SevenNet-l3i5 (machine-learned potential) gives ordered Cd0.2Zn0.8O (Immm) (+3% [010] uniaxial strain) a strain energy per atom of 3.089 meV per atom and a longitudinal stress in uniaxial tension (+) or compression (−) of 2.907 GPa.